Within DFT (PBEsol), Pb_Zn in wurtzite ZnO in P6₃mc (zero net charge) is found to have an on-site force constant of Pb (softest direction) of 11.6 eV/Å², an on-site force constant of Pb (intermediate direction) of 11.8 eV/Å² and an on-site force constant of Pb (stiffest direction) of 11.8 eV/Å².